First-principles data

According to PET-OMat-S (machine-learned potential), Ba5CaSi12 (R3m) (middle pair) (remark: doubtful: the result may have an error that comes from the set-up or the analysis) has a pairwise interaction energy ΔE_int (positive = repulsive) of -0.008 eV.
According to HSE12s, Cs4Al4AsTe7 (P1) (far pair) (remark: doubtful: it includes the strain energy of another functional's geometry) has a pairwise interaction energy ΔE_int (positive = repulsive) of 0.011 eV.
At the r²SCAN+SOC level, Ta4Nb2Si2C7P (P3m1) (far pair) (remark: doubtful: it includes the strain energy of another functional's geometry) shows a pairwise interaction energy ΔE_int (positive = repulsive) of -1.184 eV.
At the LDA level, ordered Mg0.25Zn0.625Cd0.125Se (P-42m) (middle pair) (remark: doubtful: it includes the strain energy of another functional's geometry) shows a pairwise interaction energy ΔE_int (positive = repulsive) of -0.045 eV.
At the r2SCAN level, Cu6As2PS7 (P1) (close pair) (remark: doubtful: the reference from which the result counts may be unsound) shows a pairwise interaction energy ΔE_int (positive = repulsive) of -0.133 eV.
At the PBEsol level, Mg7AuC12 (Cm) (far pair) shows a pairwise interaction energy ΔE_int (positive = repulsive) of -0.947 eV.
According to HSE06, Tl5HgNb2S8 (C2) (middle pair) (remark: doubtful: it includes the strain energy of another functional's geometry) has a pairwise interaction energy ΔE_int (positive = repulsive) of -0.950 eV.
According to HISS, Nb9Pd25Ge2 (Cm) (close pair) (remark: doubtful: it includes the strain energy of another functional's geometry) has a pairwise interaction energy ΔE_int (positive = repulsive) of 1.276 eV.
At the HSE06 level, Ca10PbSb5 (Amm2) (far pair) (remark: doubtful: it includes the strain energy of another functional's geometry) shows a pairwise interaction energy ΔE_int (positive = repulsive) of 0.004 eV.
According to r2SCAN, ordered Cd1.5Zn6.5AuSe6Te3 (P1) (far pair) (remark: doubtful: the reference from which the result counts may be unsound) has a pairwise interaction energy ΔE_int (positive = repulsive) of -0.001 eV.
At the PBEsol level, Li3Ta3O8N (P1) (middle pair) (remark: doubtful: the reference from which the result counts may be unsound) shows a pairwise interaction energy ΔE_int (positive = repulsive) of -1.520 eV.
At the r2SCAN level, In8PoS7Se4 (Cm) (close pair) shows a pairwise interaction energy ΔE_int (positive = repulsive) of 0.380 eV.
According to HSE06, Be6Nb8V (P4/mbm) (middle pair) (remark: doubtful: it includes the strain energy of another functional's geometry) has a pairwise interaction energy ΔE_int (positive = repulsive) of -0.017 eV.
At the PET-MAD-S 1.6 (machine-learned potential) level, Hf8Zr2C7N (P1) (close pair) shows a pairwise interaction energy ΔE_int (positive = repulsive) of 0.059 eV.
According to SCAN+rVV10, Ta4Cr7Mo (C2221) (middle pair) (remark: doubtful: it includes the strain energy of another functional's geometry) has a pairwise interaction energy ΔE_int (positive = repulsive) of -0.047 eV.
At the PBEsol level, Sc6WSi7 (C2/c) (far pair) shows a pairwise interaction energy ΔE_int (positive = repulsive) of -0.148 eV.
At the PET-OMat-S (machine-learned potential) level, As14Au2Te19 (P1) (middle pair) (remark: doubtful: it includes the strain energy of another functional's geometry) shows a pairwise interaction energy ΔE_int (positive = repulsive) of -0.567 eV.
At the PBEsol level, Ru4BeSn7 (Imma) (far pair) (remark: doubtful) shows a pairwise interaction energy ΔE_int (positive = repulsive) of -0.138 eV.
At the LDA level, ZnIn6P5As2 (C2) (middle pair) (remark: doubtful: it includes the strain energy of another functional's geometry) shows a pairwise interaction energy ΔE_int (positive = repulsive) of 0.066 eV.
According to MS-B86bl, Pd6Bi5AsSb2 (P1) (middle pair) (remark: doubtful: it includes the strain energy of another functional's geometry) has a pairwise interaction energy ΔE_int (positive = repulsive) of -0.122 eV.
According to r2SCAN, WTiMo2Se7S (P1) (far pair) (remark: doubtful: it includes the strain energy of another functional's geometry) has a pairwise interaction energy ΔE_int (positive = repulsive) of 0.111 eV.
At the HSE06+D3(BJ) level, Ta6S11Br (P3) (far pair) (remark: doubtful: it includes the strain energy of another functional's geometry) shows a pairwise interaction energy ΔE_int (positive = repulsive) of -0.373 eV.
At the r2SCAN level, Rb4Sn2Te9I (Cm) (middle pair) (remark: doubtful) shows a pairwise interaction energy ΔE_int (positive = repulsive) of -0.232 eV.
At the r2SCAN level, ZnW8N9 (R3m) (close pair) shows a pairwise interaction energy ΔE_int (positive = repulsive) of 0.482 eV.
At the optPBE-vdW level, Cu5SbAs2Se8 (P1) (close pair) (remark: doubtful: it includes the strain energy of another functional's geometry) shows a pairwise interaction energy ΔE_int (positive = repulsive) of -0.612 eV.
At the optB86b-vdW level, In6SnP4As2Sb (C2) (close pair) (remark: doubtful: it includes the strain energy of another functional's geometry) shows a pairwise interaction energy ΔE_int (positive = repulsive) of -0.027 eV.
According to optB88-vdW, Mg2Zr4In9Pb (Cm) (close pair) (remark: doubtful: it includes the strain energy of another functional's geometry) has a pairwise interaction energy ΔE_int (positive = repulsive) of -0.042 eV.
According to MACE-MPA-0+D3(BJ) (machine-learned potential), Be25As2Te27 (Imm2) (middle pair) has a pairwise interaction energy ΔE_int (positive = repulsive) of 0.179 eV.
According to WC, Pb6SbSnS8 (P1) (close pair) (remark: doubtful: it includes the strain energy of another functional's geometry) has a pairwise interaction energy ΔE_int (positive = repulsive) of 0.229 eV.
According to rSCAN, GaAl5GeBN8 (Fmm2) (far pair) (remark: doubtful: it includes the strain energy of another functional's geometry) has a pairwise interaction energy ΔE_int (positive = repulsive) of -0.948 eV.
At the HSEsol level, Ta8VN9 (Cc) (middle pair) (remark: doubtful: it includes the strain energy of another functional's geometry) shows a pairwise interaction energy ΔE_int (positive = repulsive) of -0.077 eV.
At the PET-OMat-S (machine-learned potential) level, Si6Ge5S (Cm) (close pair) shows a pairwise interaction energy ΔE_int (positive = repulsive) of -1.132 eV.